DFT results

We ran transition-state theory on rev-vdW-DF2//r2SCAN+rVV10 on the reaction Sb (adatom) + As (top layer) → Sb (top layer) + As (adatom) (an adatom's exchange into the top layer) on clean Si(001)-2x1, As top layer (2.36 nm² simulation cell) (remark: not checked against measurements; a lower path may exist) and found that its lg(k/s⁻¹) at 400 °C is 3.1, its lg(k/s⁻¹) at 600 °C is 5.3, its lg(k/s⁻¹) at 800 °C is 6.7 and its lg(k/s⁻¹) at 1000 °C is 7.7.
We ran transition-state theory on rev-vdW-DF2//r2SCAN+rVV10 on the reaction GeH3* + H* → GeH2* + H2(g) (elimination from an adsorbed fragment; the group's H leaves with the other site's H) at two bonded surface atoms (Si-GeH3 and Si-H) on otherwise H-saturated Si(110) (1.25 nm² simulation cell) (remark: not checked against measurements; may be too high, as the path was followed without spin) and found that its lg(k/s⁻¹) at 400 °C is -2.4, its lg(k/s⁻¹) at 600 °C is 1.2, its lg(k/s⁻¹) at 800 °C is 3.4 and its lg(k/s⁻¹) at 1000 °C is 5.0.
When the reaction As (adatom) + Si (top layer) → As (top layer) + Si (adatom) (an adatom's exchange into the top layer) on clean Si(001)-(2×1) surface, ε$_{xx}$ = ε$_{yy}$ = +3.0% (2.51 nm² simulation cell) is calculated with transition-state theory on RPBE//r2SCAN+rVV10 (remark: not checked against measurements; a bare dimer is flat rather than buckled in some state; a structure isn't fully relaxed; its electronic state is in doubt; on this stretched face a flat dimer may be lower), the lg(k/s⁻¹) at 400 °C is 4.3, the lg(k/s⁻¹) at 600 °C is 6.4, the lg(k/s⁻¹) at 800 °C is 7.6 and the lg(k/s⁻¹) at 1000 °C is 8.5.
When the reaction O-H* + HfCl4 → O-HfCl3* + HCl (first ligand exchange) on hydroxylated bixbyite Y2O3(111), with 3.1 bridging OH per nm² (1.94 nm² cell) is calculated with transition-state theory on rev-vdW-DF2//r2SCAN+rVV10 (remark: r2SCAN+rVV10 missed its lab check on barriers; a barrierless path may exist; a lower path may exist; the products lie above the transition state; the saddle may be that of another motion), the common logarithm of the rate constant in s⁻¹ for the adsorbed reactant to cross the barrier at 100 °C is -4.6, the common logarithm of the rate constant in s⁻¹ for the adsorbed reactant to cross the barrier at 200 °C is -0.7, the common logarithm of the rate constant in s⁻¹ for the adsorbed reactant to cross the barrier at 300 °C is 1.9 and the common logarithm of the rate constant in s⁻¹ for the adsorbed reactant to cross the barrier at 400 °C is 3.7.
When the etch step (*O)3Si(CH3) + HF(g) + NH3(g) → (*O)2SiF(CH3) + *OH + NH3(g) (HF breaking the Si-O back bond, with NH3 as the proton's relay) on a-SiO$_2$ with 4.1 Si-CH$_3$ groups/nm² (scission of the 1.66 Å bond at the Si with starting bonds Si-O 1.61, 1.64, 1.66 Å and Si-C 1.84 Å, in-plane cell area 1.45 nm²) is calculated with transition-state theory on HSE06-D3(BJ)//r2SCAN+rVV10 with a ωB97M-V cluster correction (remark: r2SCAN+rVV10 missed its lab check on barriers; may include the release of crowding strain; one patch of a glass that a learned potential made; one site of one small amorphous model), the log10 of the rate constant in s⁻¹ for passage from the adsorbed state through the TS at 25 °C is 3.9, the log10 of the rate constant in s⁻¹ for passage from the adsorbed state through the TS at 250 °C is 7.2 and the log10 of the rate constant in s⁻¹ for passage from the adsorbed state through the TS at 600 °C is 8.9.
We ran transition-state theory on ωB97M-V//r2SCAN+rVV10 on the reaction Br* + H* → HBr(g) (recombinative desorption) at two neighbouring atoms of a step's edge (Si-Br and Si-H) on 4H-SiC(000-1) with bilayer-height steps and H termination away from the reaction site (2.62 nm² simulation cell) (remark: r2SCAN+rVV10 missed its lab check on barriers; a spin crossing wasn't calculated; the products lie above the transition state; the saddle may be that of another motion) and found that its lg(k/s⁻¹) at 1100 °C is -0.7, its lg(k/s⁻¹) at 1350 °C is 1.7 and its lg(k/s⁻¹) at 1600 °C is 3.6.
When the reaction O-GaCl2* + H2O → O-GaCl(OH)* + HCl (co-reactant's ligand exchange; following O-H* + GaCl3 → O-GaCl2* + HCl; the grafted Ga is bonded to one O and one OH of the surface) on amorphous InGaZnO$_4$ with a surface OH density of 6.9 nm⁻² (computational cell spanning 1.16 nm^2) is calculated with transition-state theory on r2SCAN+rVV10 (remark: this method missed its lab check on barriers; one patch of a glass that a learned potential made; the barrier may be largely the molecule's release from another site; the products lie above the transition state), the lg(k/s⁻¹) for passage over the barrier from the adsorbed state at 400 °C is 5.4.
We ran transition-state theory on r2SCAN+rVV10 on the reaction N-H* + SiH3(NiPr2) → N-SiH2(NiPr2)* + H2 (first ligand exchange) on β-Si3N4(0001) with 6.0 NH2 and 6.0 NH per nm² (1.50 nm² cell) (remark: this method missed its lab check on barriers; a higher saddle may lie on the way) and found that its lg(k/s⁻¹) for passage over the barrier from the adsorbed state at 100 °C is -5.7, its lg(k/s⁻¹) for passage over the barrier from the adsorbed state at 200 °C is -2.0, its lg(k/s⁻¹) for passage over the barrier from the adsorbed state at 300 °C is 0.4 and its lg(k/s⁻¹) for passage over the barrier from the adsorbed state at 400 °C is 2.2.
We ran transition-state theory on r2SCAN+rVV10 on the reaction Ga(C2H5)3(g) + H* → Ga(C2H5)2* + C2H6(g) (exchange with a surface group; the molecule's C atom bonds to the surface group's H atom, and the rest of the molecule stays on the surface) at a surface N atom on H-covered AlN(000-1) (H on three top atoms in four, 1.00 nm² cell) (remark: not checked against measurements) and found that its common logarithm of the rate constant in s⁻¹ for the adsorbed reactant to cross the barrier at 1100 °C is 9.0, its common logarithm of the rate constant in s⁻¹ for the adsorbed reactant to cross the barrier at 1350 °C is 9.7 and its common logarithm of the rate constant in s⁻¹ for the adsorbed reactant to cross the barrier at 1600 °C is 10.2.
We ran transition-state theory on HSE06-D3(BJ)//r2SCAN+rVV10 with a ωB97M-V cluster correction on the etch step (*Ge)(*GeH)(*Si)Si(OH) + HF(g) + H2O(g) → (*Ge)(*GeH)SiF(OH) + *SiH + H2O(g) (HF breaking the Si-Si back bond, with H2O as the proton's relay) on Si$_{0.5}$Ge$_{0.5}$(100) with each Si–Ge dimer capped by OH at Si and H at Ge, alternating sides along the row (initial d(Si–O) = 1.66 Å, d(Si–Si) = 2.36 Å, d(Si–Ge) = 2.40 and 2.47 Å at the reacting Si, 2.36 Å bond cleaved, 1.22 nm² supercell) (remark: r2SCAN+rVV10 missed its lab check on barriers; one random arrangement of the alloy; other bonds change too) and found that its log10 of the rate constant in s⁻¹ for passage from the adsorbed state through the TS at 25 °C is -15.4, its log10 of the rate constant in s⁻¹ for passage from the adsorbed state through the TS at 250 °C is -3.6 and its log10 of the rate constant in s⁻¹ for passage from the adsorbed state through the TS at 600 °C is 2.7.
When the ligand transfer F* + AlCl(CH3)2 → Cl* + AlF(CH3)2, which hands Cl to a top Zr atom (originally bonded to 6 F) on β-ZrF$_4$(100) surface (in-plane supercell area: 1.54 nm2) is calculated with transition-state theory on rev-vdW-DF2//r2SCAN+rVV10 (remark: r2SCAN+rVV10 missed its lab check on barriers; a higher saddle may lie on the way; a lower path may exist; the products lie above the transition state), the lg(k/s⁻¹) at 150 °C, reactant already adsorbed is 9.5, the lg(k/s⁻¹) at 250 °C, reactant already adsorbed is 10.1 and the lg(k/s⁻¹) at 350 °C, reactant already adsorbed is 10.5.
We ran transition-state theory on r2SCAN+rVV10 on the reaction N2H4 → NH2* + NH2* (dissociative adsorption) on Ru(0001) clean surface (1.01 nm² simulation cell) (remark: this method missed its lab check on barriers) and found that its common logarithm of the rate constant in s⁻¹ for the adsorbed reactant to cross the barrier at 100 °C is 8.5, its common logarithm of the rate constant in s⁻¹ for the adsorbed reactant to cross the barrier at 200 °C is 9.5, its common logarithm of the rate constant in s⁻¹ for the adsorbed reactant to cross the barrier at 300 °C is 10.1 and its common logarithm of the rate constant in s⁻¹ for the adsorbed reactant to cross the barrier at 400 °C is 10.5.
When the reaction 2 N (adatoms) → N2(g) (desorption of a group V dimer) at two adatoms in neighbouring hollows (bare N and bare N) on clean InN(0001) with N adatoms (not counting the cost of moving one adatom there from the 2×2 pattern, 1.30 nm² cell) is calculated with transition-state theory on RPBE//r2SCAN+rVV10 (remark: not checked against measurements; a spin crossing wasn't calculated), the lg(k/s⁻¹) at 400 °C is 1.0, the lg(k/s⁻¹) at 550 °C is 3.3 and the lg(k/s⁻¹) at 700 °C is 5.0.
We ran transition-state theory on RPBE//r2SCAN+rVV10 on the etch step *OH + *OH → *O + H2O(g) (H2O forming from OH and a neighbouring OH; once the site has reacted with 2 HF) on clean rutile TiO$_2$(110) surface (in-plane supercell area: 1.15 nm2) (remark: not checked against measurements; sensitive to the slab's thickness; the initial surface may have a lower form; the products lie above the transition state) and found that its log10[k(25 °C)/s⁻¹] for crossing the barrier is -4.2, its log10[k(250 °C)/s⁻¹] for crossing the barrier is 3.2 and its log10[k(600 °C)/s⁻¹] for crossing the barrier is 7.1.
We ran transition-state theory on rev-vdW-DF2//r2SCAN+rVV10 on the etch step *MoO2 + *F → MoO2F(g) (the Mo is an adatom, and takes F from the terrace) on Mo(110) with a terrace F coverage of 0.9 nm⁻² (in-plane supercell area: 1.12 nm2) (remark: not checked against measurements; the products lie above the transition state) and found that its log10[k(25 °C)/s⁻¹] for crossing the barrier is 4.2, its log10[k(250 °C)/s⁻¹] for crossing the barrier is 7.9 and its log10[k(600 °C)/s⁻¹] for crossing the barrier is 9.9.
We ran transition-state theory on HSE06-D3(BJ)//r2SCAN+rVV10 on the reaction SiH4(g) → SiH3* + H* (dissociative adsorption) at the two atoms of one dimer (bare Si and bare Si) on clean Si(001)-2x1, one Ga in the nearest non-bonded like site of the top layer (2.36 nm² simulation cell) (remark: r2SCAN+rVV10 missed its lab check on barriers) and found that its common logarithm of the rate constant in s⁻¹ for the adsorbed reactant to cross the barrier at 800 °C is 10.4 and its common logarithm of the rate constant in s⁻¹ for the adsorbed reactant to cross the barrier at 1000 °C is 10.7.
We ran transition-state theory on rev-vdW-DF2//r2SCAN+rVV10 on the reaction N-H* + HfCl4 → N-HfCl3* + HCl (first ligand exchange) on GaN(10-10), with one NH2 on each top Ga and one H on each top N (0.99 nm² cell) (remark: r2SCAN+rVV10 missed its lab check on barriers; a higher saddle may lie on the way; the products lie above the transition state) and found that its common logarithm of the rate constant in s⁻¹ for the adsorbed reactant to cross the barrier at 100 °C is 1.2, its common logarithm of the rate constant in s⁻¹ for the adsorbed reactant to cross the barrier at 200 °C is 3.6, its common logarithm of the rate constant in s⁻¹ for the adsorbed reactant to cross the barrier at 300 °C is 5.1 and its common logarithm of the rate constant in s⁻¹ for the adsorbed reactant to cross the barrier at 400 °C is 6.2.
When the etch step (*Ge)3GeH + H2O(g) + H2O(g) → (*Ge)3Ge(OH) + H2(g) + H2O(g) (H2O replacing H, with a second H2O as the proton's relay) on H-covered Ge(111) with one adatom bound to each topmost Ge (lateral cell size: 1.25 nm²) is calculated with transition-state theory on r2SCAN+rVV10 (remark: this method missed its lab check on barriers), the log10 of the rate constant in s⁻¹ for passage from the adsorbed state through the TS at 25 °C is -13.4, the log10 of the rate constant in s⁻¹ for passage from the adsorbed state through the TS at 250 °C is -3.4 and the log10 of the rate constant in s⁻¹ for passage from the adsorbed state through the TS at 600 °C is 1.8.
When the reaction NH3(g) → NH2* + H* (dissociative adsorption; NH2 goes to the Ga atom and H to the N atom) at two bonded surface atoms (bare Ga and bare N) on clean In0.25Ga0.75N(10-10) (1.39 nm² cell) is calculated with transition-state theory on RPBE//r2SCAN+rVV10 (remark: r2SCAN+rVV10 missed its lab check on barriers; one random arrangement of the alloy), the common logarithm of the rate constant in s⁻¹ for the adsorbed reactant to cross the barrier at 700 °C is 9.7, the common logarithm of the rate constant in s⁻¹ for the adsorbed reactant to cross the barrier at 900 °C is 10.3 and the common logarithm of the rate constant in s⁻¹ for the adsorbed reactant to cross the barrier at 1100 °C is 10.7.
When the reaction Si2Cl6 → SiCl3* + SiCl3* (dissociative adsorption; SiCl3 = trichlorosilyl) on pristine TiN(100) surface (1.16 nm² simulation cell) is calculated with transition-state theory on r2SCAN+rVV10 (remark: this method missed its lab check on barriers), the common logarithm of the rate constant in s⁻¹ for the adsorbed reactant to cross the barrier at 100 °C is 4.4, the common logarithm of the rate constant in s⁻¹ for the adsorbed reactant to cross the barrier at 200 °C is 6.2, the common logarithm of the rate constant in s⁻¹ for the adsorbed reactant to cross the barrier at 300 °C is 7.4 and the common logarithm of the rate constant in s⁻¹ for the adsorbed reactant to cross the barrier at 400 °C is 8.2.
We ran transition-state theory on rev-vdW-DF2//r2SCAN+rVV10 on the ligand transfer F* + AlCl2(CH3) → Cl* + AlFCl(CH3), which hands Cl to the added Al atom (originally bonded to 5 F) on α-AlF3(01-12) with one added AlF3 unit (1.92 nm² cell) (remark: r2SCAN+rVV10 missed its lab check on barriers; a higher saddle may lie on the way; a lower path may exist; the barrier may be largely the molecule's release from another site) and found that its lg(k/s⁻¹) at 150 °C, reactant already adsorbed is -17.7, its lg(k/s⁻¹) at 250 °C, reactant already adsorbed is -11.7 and its lg(k/s⁻¹) at 350 °C, reactant already adsorbed is -7.6.
We ran transition-state theory on RPBE//r2SCAN+rVV10 on the etch step *ReF + *F → ReF2(g) (the Re is an adatom, and takes F from the terrace) on Re(0001) with 1.0 F per nm² on its terrace (1.05 nm² cell) (remark: not checked against measurements; a higher saddle may lie on the way; the products lie above the transition state) and found that its log10[k(25 °C)/s⁻¹] for crossing the barrier is 4.4, its log10[k(250 °C)/s⁻¹] for crossing the barrier is 8.1 and its log10[k(600 °C)/s⁻¹] for crossing the barrier is 10.0.
When the reaction H* + H* → H2(g) (recombinative desorption) at neighbouring atoms of two dimers in one row (Si-H and Si-H) on Si(001)-(2×1)-H surface in which the nearest equivalent top-layer site not bonded to the reaction site holds one Sn atom (2.36 nm² simulation cell) is calculated with transition-state theory on r2SCAN+rVV10 (remark: this method missed its lab check on barriers), the lg(k/s⁻¹) at 400 °C is -3.0, the lg(k/s⁻¹) at 600 °C is 1.0, the lg(k/s⁻¹) at 800 °C is 3.4 and the lg(k/s⁻¹) at 1000 °C is 5.2.
We ran transition-state theory on r2SCAN+rVV10 on the reaction O-H* + O-Hf(NEtMe)3* → (O)2Hf(NEtMe)2* + HNEtMe (later ligand exchange; following O-H* + Hf(NEtMe)4 → O-Hf(NEtMe)3* + HNEtMe; the grafted Hf is bonded to two O and one OH of the surface) on amorphous HfO$_2$ with 6.7 OH/nm² (1.19 nm² simulation cell) (remark: this method missed its lab check on barriers; one patch of a glass that a learned potential made; the products lie above the transition state) and found that its decadic logarithm of the kinetic constant in 1/s from the starting configuration of the reaction path at 100 °C is 9.6, its decadic logarithm of the kinetic constant in 1/s from the starting configuration of the reaction path at 200 °C is 10.2, its decadic logarithm of the kinetic constant in 1/s from the starting configuration of the reaction path at 300 °C is 10.5 and its decadic logarithm of the kinetic constant in 1/s from the starting configuration of the reaction path at 400 °C is 10.7.